DFT results

Task: estimate the DFT-LDA result for the (110) surface plane of RuNiAl2 (space group P4/mmm, No. 123) (8.4 Å thick) (remark: doubtful: it includes the strain energy of another functional's geometry).
Answer: surface energy 2.30 J/m2

Task: estimate the PET-OMAD-S (machine-learned potential) result for the (110) surface of Ba2AgSb (space group Fm-3m) (5.8 Å film).
Answer: surface energy 0.41 J/m2

Q: What does SCAN give for the (10-10) surface plane of Sc2InN3 (space group P-3m1, No. 164) (11.1 Å thick) (remark: doubtful: it includes the strain energy of another functional's geometry)?
A: The surface energy is 3.05 J/m2.

Q: What does DFT-LDA give for the (001) surface plane of θ-aluminum(III) oxide (10.9 Å thick) (remark: doubtful: it includes the strain energy of another functional's geometry)?
A: The surface energy is 2.17 J/m2.
Experiment gives Al2O3 (phase not stated) a mean surface energy of 0.9 J/m².

Q: What does MACE-MPA-0 (machine-learned potential) give for the (10-11) surface plane of AgAl (space group R-3m, No. 166) (5.1 Å thick)?
A: The surface energy is 0.75 J/m2.

Task: estimate the PET-MAD-S 1.6+D3(BJ) (machine-learned potential) result for the (010) surface of In2Al2BAs5 (space group Cm) (6.0 Å film).
Answer: surface energy 0.83 J/m2

Q: What does MACE-MPA-0+D3(BJ) (machine-learned potential) give for the (010) surface plane of Li3Ga2AlO6 (space group C2/m, No. 12) (4.3 Å thick)?
A: The surface energy is 2.07 J/m2.

Q: What does WC give for the (111) surface plane of cubic disilver oxide (8.2 Å thick) (remark: doubtful: it includes the strain energy of another functional's geometry)?
A: The surface energy is 0.65 J/m2.

Task: estimate the PBEsol+D3(BJ) result for the (11-20) surface plane of 2H-aluminum monophosphide (5.8 Å thick) (remark: doubtful: it includes the strain energy of another functional's geometry).
Answer: surface energy 1.28 J/m2

Q: What does PBE+D3 give for the (100) surface plane of ordered InAs0.8Sb0.2 (space group I-4m2, No. 119) (8.8 Å thick) (remark: doubtful: it includes the strain energy of another functional's geometry)?
A: The surface energy is 0.60 J/m2.

Task: estimate the DFT (PBEsol) result for the (010) surface plane of Ru5Pt (space group Pmmn, No. 59) (6.4 Å thick).
Answer: surface energy 3.27 J/m2

Task: estimate the DFT (PBEsol) result for the (110) surface plane of BaZnF4 (barium zinc fluoride) (space group Cmc21, No. 36) (12.1 Å thick).
Answer: surface energy 0.52 J/m2

Task: estimate the PBE+D3(BJ) result for the (11-20) surface plane of KO3Br (space group R3m, No. 160) (12.1 Å thick) (remark: doubtful: it includes the strain energy of another functional's geometry).
Answer: surface energy 0.27 J/m2

Q: What does non-SCC DFTB (tight binding) give for the (100) surface plane of SiO2 (silicon(IV) oxide) (space group I41/amd, No. 141) (5.3 Å thick)?
A: The surface energy is 0.83 J/m2.
Experiment gives SiO2 (phase not stated) a mean surface energy of 0.2577 J/m² (powder, filler surface in air, sum of dispersion and polar components, gravimetric wetting measurement).

Q: What does DFT (PBE) give for the (001) surface plane of orthorhombic manganese monophosphide (8.8 Å thick)?
A: The surface energy is 1.95 J/m2.

Q: What does DFT (PBEsol) give for the (101) surface plane of Bi2O2Se (bismuth oxyselenide) (space group I4/mmm, No. 139) (3.7 Å thick)?
A: The surface energy is 0.42 J/m2.